compound  symmetry  method  result
Ta2CrB2  P4/mbm  DFT-PBEsol  constant-volume pressure rise per kelvin at 300 K from DFT-PBEsol 4.32 MPa/K; absolute value of the mean linear thermal expansion coefficient at 300 K (PBEsol) 4.9 ppm/°C
ZrSi  Fm-3m  DFT-PBEsol  constant-volume pressure rise per kelvin at 300 K from DFT-PBEsol 2.45 MPa/K
MoAsP  Cmc2_1  DFT-PBEsol  constant-volume pressure rise per kelvin at 300 K from DFT-PBEsol 3.25 MPa/K
hexagonal C40 TiSi2  -  DFT-PBEsol  constant-volume pressure rise per kelvin at 300 K from DFT-PBEsol 4.14 MPa/K
LiNbB4  P6/mmm  DFT-PBEsol  constant-volume pressure rise per kelvin at 300 K from DFT-PBEsol 3.38 MPa/K
TaB  I4_1/amd  DFT-PBEsol  constant-volume pressure rise per kelvin at 300 K from DFT-PBEsol 4.47 MPa/K; absolute value of the mean linear thermal expansion coefficient at 300 K (PBEsol) 5.0 ppm/°C
elpasolite Cs2KVF6  -  DFT-PBEsol  constant-volume pressure rise per kelvin at 300 K from DFT-PBEsol 3.40 MPa/K; (∂T/∂P)_S at 300 K from PBEsol 13.2 K/GPa
La(CN2)F  Cmcm  DFT-PBEsol  constant-volume pressure rise per kelvin at 300 K from DFT-PBEsol 4.14 MPa/K; magnitude of the PBEsol isochoric thermal pressure coefficient γ_V at 300 K 4.14 MPa/K
K2LaClF4  P4/mmm  DFT-PBEsol  constant-volume pressure rise per kelvin at 300 K from DFT-PBEsol 3.18 MPa/K; (∂T/∂P)_S at 300 K from PBEsol 14.6 K/GPa
Pd3Tl2Te2  R-3m  DFT-PBEsol  constant-volume pressure rise per kelvin at 300 K from DFT-PBEsol 3.53 MPa/K
LaHoZn2  Fm-3m  DFT-PBEsol  constant-volume pressure rise per kelvin at 300 K from DFT-PBEsol 2.16 MPa/K; magnitude of the PBEsol isochoric thermal pressure coefficient γ_V at 300 K 2.16 MPa/K
ZrOsSb  F-43m  DFT-PBEsol  constant-volume pressure rise per kelvin at 300 K from DFT-PBEsol 3.55 MPa/K; magnitude of the PBEsol isochoric thermal pressure coefficient γ_V at 300 K 3.55 MPa/K
AgCd  Pnma  DFT-PBEsol  constant-volume pressure rise per kelvin at 300 K from DFT-PBEsol 5.96 MPa/K
Ca2RuH6  Fm-3m  DFT-PBEsol  constant-volume pressure rise per kelvin at 300 K from DFT-PBEsol 3.02 MPa/K
ZrMoC2  P6_3/mmc  DFT-PBEsol  constant-volume pressure rise per kelvin at 300 K from DFT-PBEsol 3.91 MPa/K
Yb3Mg  Pm-3m  DFT-PBEsol  constant-volume pressure rise per kelvin at 300 K from DFT-PBEsol 1.37 MPa/K; magnitude of the PBEsol isochoric thermal pressure coefficient γ_V at 300 K 1.37 MPa/K